With PBEsol+SOC, we obtain for tetragonal WOS in #129 an electronic density of states near the Fermi level (within about 0.2 eV) of 0.482 states/eV per atom.
With SevenNet-l3i5+D3(BJ) (machine-learned potential), we obtain for monoclinic ordered Al₀.₅Ga₀.₅Te in #8 (+1.5% (001) biaxial strain) an atomic volume of 31.1 Å^3/atom.
Calculations on GaSeS in P-1 with HSE06+D3 (remark: doubtful) yield a calculated minimum direct energy gap of 1.986 eV, a G_H of 12.82 GPa, an E_VRH of 31.02 GPa and a ν (Hill average) of 0.209.
Calculations on orthorhombic HfRuGe in #62 (-0.5% (100) biaxial strain) with r²SCAN+SOC yield an electronic density of states near the Fermi level (within about 0.4 eV) of 0.358 states/eV per atom.
Calculations on cubic LiVRhTl in #216 with PBEsol yield a CBM effective mass of 0.61 mₑ.
With LDA, we obtain for rhombohedral KLiAuAs in #160 (at the lattice parameters of KLiTlAs) an electronic density of states near the Fermi level (within about 0.2 eV) of 0.157 states/eV per atom and an average band velocity magnitude at E_F of 5.036 10⁵ m/s.
Calculations on tetragonal Ag₂FeCuBi₂O₈ in #81 with LDA yield a total magnetic moment per atom of 0.23 μB/atom.
With PBEsol, we obtain for tetragonal Rb₂SnBr₂I₂ in #139 (at the lattice parameters of Rb₂GeBr₂I₂) a calculated bandgap of 0.40 eV.
Calculations on orthorhombic PbZn₂SnTe₄ in #47 with MVS (remark: doubtful: the average over energy may be far from the value at the Fermi level itself, and can even change the other way) yield an electronic density of states near the Fermi level (within about 0.2 eV) of 0.204 states/eV per atom.
With HSE06, we obtain for cubic MgMnCoPt in #216 a lowest Γ-point phonon frequency excluding acoustic modes (imaginary reported as negative) of 130.8 cm⁻¹.
Calculations on β′-AgZn with AM05 (remark: without LO-TO splitting) yield a maximum zone-center phonon frequency (no LO-TO splitting) of 164 cm⁻¹.
With PET-OMat-S (machine-learned potential), we obtain for Nb9S8 in P1 an atomic volume of 18.5 Å^3/atom.
With PET-OMAD-S+D3(BJ) (machine-learned potential), we obtain for trigonal Ga₂In₄As₃Sb₃ in #156 a G_H of 20.98 GPa, an E_VRH of 55.34 GPa, an elastic constant C11 of 78.19 GPa, an elastic constant C12 of 34.49 GPa, an elastic constant C13 of 33.75 GPa and an elastic constant C33 of 100.0 GPa.
Calculations on KRhS2 in R3m with PET-OMAD-S (machine-learned potential) yield an atomic volume of 19.5 Å^3/atom.
With HSE06, we obtain for Cd5S4Se in I4/m (+2% uniaxial strain along [001]) a photon energy at which the absorption coefficient reaches 10 μm⁻¹ of 3.144 eV, a power reflection coefficient at 589 nm of 24.91 %, a real part of the complex refractive index at 589 nm of 2.993, an extinction coefficient κ (λ = 589 nm) of 0.005, a real part of the complex refractive index at 193 nm of 1.658 and an extinction coefficient κ (λ = 193 nm) of 1.992.
With HSEsol+SOC, we obtain for tetragonal MgHfPtZn in #131 (+1.2% (001) biaxial strain) an atomic volume of 16.9 Å^3/atom.
Calculations on Nb2CoCu in I4/mmm (+3% uniaxial strain along [110], other dimensions held) with r²SCAN yield an electronic density of states near the Fermi level (within about 0.2 eV) of 0.910 states/eV per atom, an E(ε) − E(0) of 12.88 meV atom⁻¹ and a uniaxial stress (tension positive) of 8.959 GPa.
Calculations on rhombohedral Ti₄FeC₂N₃ in #160 with AM05 yield an E_f of -1.10 eV per atom.
With r²SCAN, we obtain for orthorhombic BaCaCdSb₂ in #36 (uniaxially strained by +2% along [100]) an atomic volume of 33.8 Å^3/atom.
With r²SCAN+D3(BJ), we obtain for WReS2Se2 in P3m1 an atomic volume of 19.1 Å^3/atom.
With HSE06, we obtain for rhombohedral ordered AlAs₀.₈Sb₀.₂ in #166 a calculated bandgap of 0.00 eV.
Calculations on triclinic C₄H₅N₃O₂ in #1 (uniaxially strained by -1.5% along [100]) with HSE06+BSE yield a binding energy E_b of the lowest-energy direct exciton of 2.713 eV and an E_opt (first bright exciton) of 2.311 eV.
With HSE06+D3, we obtain for triclinic C₁₀H₆Se₂ in #2 (+1% (001) biaxial strain) a calculated minimum direct energy gap of 3.241 eV.
Calculations on trigonal BaTaCoO₆ in #149 (parallel spin alignment) with N12 yield a total magnetic moment per atom of 0.22 μB/atom.
Calculations on tetragonal ordered Zr₀.₅Ti₀.₅GeO₄ in #82 (+1.2% (001) biaxial strain) with PBEsol yield an E(ε) − E(0) of 4.184 meV atom⁻¹ and a mean biaxial stress (tension positive) of 5.566 GPa.
Calculations on monoclinic LiCuAlGaSe₄ in #5 with PBEsol yield an atomic volume of 22.1 Å^3/atom.
Calculations on RhNi6Cu5 in Immm with TM (remark: doubtful: it includes the strain energy of another functional's geometry) yield an E_f of 0.05 eV per atom.
With PBEsol, we obtain for orthorhombic Cu₃Au₂AgPb₂ in #38 an E_f of 0.11 eV per atom.
With rev-vdW-DF2, we obtain for rhombohedral SnBiTe₃ in #148 an atomic volume of 35.5 Å^3/atom.
Calculations on tetragonal CaTiO3 in I4/mcm (+1.5% uniaxial strain along [110], other dimensions held) with HSE06 (remark: without LO-TO splitting) yield a maximum zone-center phonon frequency (no LO-TO splitting) of 851 cm⁻¹.
Calculations on tetragonal CsBaP in #129 with PBEsol yield an elastic constant C13 of 12.26 GPa, an elastic constant C33 of 32.02 GPa, an elastic constant C44 of 1.85 GPa and a ν (Hill average) of 0.354.
With HISS, we obtain for HfFeSi in P4/nmm an atomic volume of 14.9 Å^3/atom.